According to LDA, Pt5HgP (space group P4/mmm, tetragonal) has a density of electronic states g(E) within roughly 0.2 eV on either side of the Fermi level of 0.459 states/eV per atom.

At the r2SCAN level, TaNb3As2P2 (space group Pmm2, orthorhombic) (ε = +2.4% along [001], all other strain components zero) shows a density of electronic states g(E) within roughly 0.2 eV on either side of the Fermi level of 0.159 states/eV per atom, a total energy per atom referenced to zero strain of 7.104 meV/atom and a uniaxial stress σ (positive in tension) of 5.872 GPa.